Computed values

Within transition-state theory on r2SCAN+rVV10, the reaction [C2H3O2]* + Mo(C6H6)2 → [C2H3O2]Mo(C6H6)* + C6H6 at a full inhibitor layer of acetic acid (bound by AcOH → C2H3O2* + ½ H2; 7.4 per nm²), less one molecule per cell, on clean (110) surface of tungsten (1.48 nm² periodic slab, gas held at 10 Pa) (remark: not checked against measurements; a lower path may exist; from a constrained structure, not a true saddle; the top may be a constrained point on the way into the layer; the true top may be higher; with estimated vibrations) is found to have a Arrhenius activation energy of the reaction from the adsorbed state (250 °C) of 2.74 eV, a log10 of the prefactor of the reaction from the adsorbed state in s⁻¹ (250 °C) of 11.9 and a log10 of the rate constant of the reaction from the adsorbed state in s⁻¹ (250 °C) of -14.5.
The reaction O-[C3H9Si]* + Mo(NtBu)2(NMe2)2 → O-Mo(NtBu)2(NMe2)* + [C3H9Si]NMe2 (Mo(NtBu)2(NMe2)2 = bis(tert-butylimido)bis(dimethylamido)molybdenum) at a full inhibitor layer of (dimethylamino)trimethylsilane (bound by SiMe3(NMe2) + H* → SiC3H9* + C2H7N; 2.7 per nm²) on amorphous Al2O3 with 7.2 OH/nm² (1.11 nm² periodic slab, gas held at 10 Pa) was studied in transition-state theory on HSE06-D3(BJ)//r2SCAN+rVV10 (remark: not checked against measurements; crowded by its periodic images; one patch of a glass that a learned potential made; the slab has a lower form; with estimated vibrations), where its Arrhenius activation energy of the reaction from the adsorbed state (250 °C) equals 2.43 eV and its log10 of the rate constant of the reaction from the adsorbed state in s⁻¹ (250 °C) equals -13.2.
The reaction N-H* + SiH2(NEt2)2 → N-SiH2(NEt2)* + HNEt2 (SiH2(NEt2)2 = bis(diethylamino)silane) on amorphous Si3N4 with 4.3 NH2 and 4.3 NH per nm² (2.33 nm² cell, gas at 10 Pa) was studied in transition-state theory on rev-vdW-DF2//r2SCAN+rVV10 (remark: this method missed its lab check on sticking probabilities; its edge-sharing tetrahedra may be unusually reactive; one patch of a glass that a learned potential made; the slab has a lower form), where its Arrhenius activation energy of the reaction from the adsorbed state (250 °C) equals 1.22 eV, its log10 of the rate constant of the reaction from the adsorbed state in s⁻¹ (250 °C) equals -0.2, its log10 of the reverse rate constant in s⁻¹ (250 °C) equals -1.8 and its log10 of the reaction probability per collision (250 °C) equals -12.4.
The reaction Ru(tmm)(CO)3 → C7H5O3Ru* + H* (by C-H scission; Ru(tmm)(CO)3 = tricarbonyl(trimethylenemethane)ruthenium) at a full inhibitor layer of 1-hexyne (bound by BuCCH → C6H9* + ½ H2; 6.3 per nm²), less one molecule per cell, on clean (0001) surface of ruthenium (1.57 nm² periodic slab, gas held at 10 Pa) was studied in transition-state theory on r2SCAN+rVV10 (remark: not checked against measurements; with estimated vibrations), where its Arrhenius activation energy of the reaction from the adsorbed state (250 °C) equals 2.28 eV, its log10 of the prefactor of the reaction from the adsorbed state in s⁻¹ (250 °C) equals 12.5, its log10 of the rate constant of the reaction from the adsorbed state in s⁻¹ (250 °C) equals -9.5, its log10 of the reverse rate constant in s⁻¹ (250 °C) equals 10.2 and its log10 of the reaction probability per collision (250 °C) equals -23.9.
Within transition-state theory on HSE06-D3(BJ)//r2SCAN+rVV10, the reaction O-H* + HfI4 → O-HfI3* + HI at a full inhibitor layer of acetic acid (bound by AcOH + OH* → C2H3O2* + H2O; 3.4 per nm²) on amorphous SiO2 with 4.1 OH per nm² (1.45 nm² cell, gas at 10 Pa) (remark: not checked against measurements; a higher saddle may lie on the way; an unconfirmed saddle; one patch of a glass that a learned potential made; the slab has a lower form; with estimated vibrations) is found to have a Arrhenius activation energy of the reaction from the adsorbed state (250 °C) of 0.88 eV, a log10 of the rate constant of the reaction from the adsorbed state in s⁻¹ (250 °C) of 4.6, a log10 of the reverse rate constant in s⁻¹ (250 °C) of 8.1 and a log10 of the reaction probability per collision (250 °C) of 0.0.
Within transition-state theory on r2SCAN+rVV10, the reaction IiPr → C9H15N2* + H* (by C-H scission; IiPr = 1,3-diisopropylimidazol-2-ylidene) on clean (110) surface of molybdenum (1.12 nm² periodic slab, gas held at 10 Pa) (remark: this method missed its lab check on sticking probabilities) is found to have a Arrhenius activation energy of the reaction from the adsorbed state (250 °C) of 0.63 eV, a log10 of the prefactor of the reaction from the adsorbed state in s⁻¹ (250 °C) of 12.4, a log10 of the rate constant of the reaction from the adsorbed state in s⁻¹ (250 °C) of 6.3, a log10 of the reverse rate constant in s⁻¹ (250 °C) of 1.4 and a log10 of the reaction probability per collision (250 °C) of 0.0.
The reaction HfCl4 → HfCl3* + Cl* at a full inhibitor layer of aniline (bound by aniline → C6H6N* + ½ H2; 3.9 per nm²) on clean (100) surface of copper (1.01 nm² periodic slab, gas held at 10 Pa) was studied in transition-state theory on optB88-vdW//r2SCAN+rVV10 (remark: not checked against measurements; the inhibitors move aside, over an unknown barrier; the top may be a constrained point on the way into the layer; with estimated vibrations), where its Arrhenius activation energy of the reaction from the adsorbed state (250 °C) equals 0.90 eV, its log10 of the rate constant of the reaction from the adsorbed state in s⁻¹ (250 °C) equals 4.2, its log10 of the reverse rate constant in s⁻¹ (250 °C) equals 4.7 and its log10 of the forward rate per site in s⁻¹, ignoring the reverse reaction (250 °C) equals -2.0.
Within transition-state theory on optB88-vdW//r2SCAN+rVV10, the reaction WF6 → WF5* + F* at a full inhibitor layer of bis(dimethylamino)dimethylsilane (bound by SiMe2(NMe2)2 → SiC4H12N* + C2H6N*; 1.1 per nm²) on bare TiN(100) (1.78 nm² cell, gas at 10 Pa) (remark: not checked against measurements; with estimated vibrations) is found to have a Arrhenius activation energy of the reaction from the adsorbed state (400 °C) of 0.71 eV, a log10 of the rate constant of the reaction from the adsorbed state in s⁻¹ (400 °C) of 8.0, a log10 of the reverse rate constant in s⁻¹ (400 °C) of -0.4 and a log10 of the reaction probability per collision (400 °C) of 0.0.
Within transition-state theory on r2SCAN+rVV10, the reaction [C5H7O2]* + Ru(tmm)(CO)3 → [C5H7O2]Ru(tmm)(CO)2* + CO (Ru(tmm)(CO)3 = tricarbonyl(trimethylenemethane)ruthenium) at a full inhibitor layer of acetylacetone (enol) (bound by Hacac + OH* → C5H7O2* + H2O; 3.3 per nm²) on amorphous HfO2 with 6.7 OH/nm² (1.19 nm² periodic slab, gas held at 10 Pa) (remark: not checked against measurements; one patch of a glass that a learned potential made; with estimated vibrations) is found to have a Arrhenius activation energy of the reaction from the adsorbed state (250 °C) of 2.34 eV, a log10 of the prefactor of the reaction from the adsorbed state in s⁻¹ (250 °C) of 13.2, a log10 of the rate constant of the reaction from the adsorbed state in s⁻¹ (250 °C) of -9.3, a log10 of the reverse rate constant in s⁻¹ (250 °C) of 8.1 and a log10 of the reaction probability per collision (250 °C) of -22.7.
Within transition-state theory on rev-vdW-DF2//r2SCAN+rVV10, the reaction O-H* + TiCl4 → O-TiCl3* + HCl at a full inhibitor layer of butanethiol (bound by BuSH + OH* → C4H9S* + H2O; 2.7 per nm²), less one molecule per cell, on amorphous TiO2 with 4.1 OH per nm² (1.46 nm² cell, gas at 10 Pa) (remark: not checked against measurements; a higher saddle may lie on the way; an unconfirmed saddle; one patch of a glass that a learned potential made; with estimated vibrations) is found to have a Arrhenius activation energy of the reaction from the adsorbed state (250 °C) of 0.78 eV, a log10 of the rate constant of the reaction from the adsorbed state in s⁻¹ (250 °C) of 5.5 and a log10 of the reaction probability per collision (250 °C) of -0.1.
Within transition-state theory on optB88-vdW//r2SCAN+rVV10, the reaction O-H* + MoO2Cl2 → O-MoO2Cl* + HCl at a full inhibitor layer of acetic acid (bound by AcOH + OH* → C2H3O2* + H2O; 4.5 per nm²), less one molecule per cell, on hydroxylated monoclinic ZrO2(-111) with 4.5 bridging OH nm⁻² (1.33 nm² periodic slab, gas held at 10 Pa) (remark: not checked against measurements; with estimated vibrations) is found to have a Arrhenius activation energy of the reaction from the adsorbed state (400 °C) of 1.24 eV, a log10 of the rate constant of the reaction from the adsorbed state in s⁻¹ (400 °C) of 4.0 and a log10 of the reaction probability per collision (400 °C) of -0.7.
Within transition-state theory on rev-vdW-DF2//r2SCAN+rVV10, the reaction Ru(tmm)(CO)3 → C7H5O3Ru* + H* (by C-H scission; Ru(tmm)(CO)3 = tricarbonyl(trimethylenemethane)ruthenium) at a full inhibitor layer of bis(dimethylamino)dimethylsilane (bound by SiMe2(NMe2)2 → SiC6H17N2* + ½ H2; 0.7 per nm²) on clean (0001) surface of cobalt (1.47 nm² periodic slab, gas held at 10 Pa) (remark: not checked against measurements; with estimated vibrations) is found to have a Arrhenius activation energy of the reaction from the adsorbed state (250 °C) of 0.42 eV, a log10 of the rate constant of the reaction from the adsorbed state in s⁻¹ (250 °C) of 8.8, a log10 of the reverse rate constant in s⁻¹ (250 °C) of 10.1 and a log10 of the reaction probability per collision (250 °C) of 0.0.
Within transition-state theory on r2SCAN+rVV10, the reaction aniline → C6H6N* + H* (by C-H scission) on clean (110) surface of tantalum (1.23 nm² periodic slab, gas held at 10 Pa) (remark: this method missed its lab check on sticking probabilities) is found to have a Arrhenius activation energy of the reaction from the adsorbed state (250 °C) of 0.43 eV, a log10 of the prefactor of the reaction from the adsorbed state in s⁻¹ (250 °C) of 12.8, a log10 of the rate constant of the reaction from the adsorbed state in s⁻¹ (250 °C) of 8.6, a log10 of the reverse rate constant in s⁻¹ (250 °C) of 1.4 and a log10 of the reaction probability per collision (250 °C) of 0.0.
Within transition-state theory on r2SCAN+rVV10, the reaction Cl* + SiHCl3 → H* + SiCl4 on Si(100)-(2×1) with Cl-Si-Si-Cl surface dimers (one Cl per dimer atom) (1.18 nm² periodic slab, gas held at 10 Pa) (remark: this method missed its lab check on sticking probabilities) is found to have a Arrhenius activation energy of the reaction from the adsorbed state (250 °C) of 1.91 eV, a log10 of the prefactor of the reaction from the adsorbed state in s⁻¹ (250 °C) of 11.4, a log10 of the rate constant of the reaction from the adsorbed state in s⁻¹ (250 °C) of -6.9, a log10 of the reverse rate constant in s⁻¹ (250 °C) of -7.1 and a log10 of the reaction probability per collision (250 °C) of -21.3.